DFT results

orthorhombic Sc$_{2}$Pt$_{5}$Al (Pbam, No. 55) by DFT (r2SCAN) -> incompressibility 194 GPa